DFT results

r2SCAN gives potarite (PdHg) (space group P4/mmm) a net moment of 0.00 μB per atom.